DFT results

Hf2S4Se2Zr in C2/m, #12; vdW-DF-C09; harmonic mean of the directional hole effective masses 0.490 mₑ
GeSiTi2 in P2/m, #10, Ga at the Ge position, at a (001) biaxial strain of +1.5% (ordered structure's axes), site fraction 1/6; PBEsol; substitution energy 0.0 eV
GeO4Si in Cmmm, #65, (100) facet, d_slab = 6.1 Å; PBE+D3; IP 8.1 eV
Mg-Y-Lu compound Mg2Y3Lu in C2, #5; PBEsol; ρ 4.901 g/cm^3; mean nearest-neighbour distance 3.340 Å; cell parameter a 10.15 Å; b-axis lattice constant 5.882 Å; c lattice constant 6.503 Å; lattice angle β of the conventional cell 121.2 degrees